DFT results

Within EAM (force field), Ti2CoAl (R3m) (remark: doubtful: it relaxed to a cell whose proportions differ from the given one's by over 8%) is found to have a bulk modulus B of 99 GPa.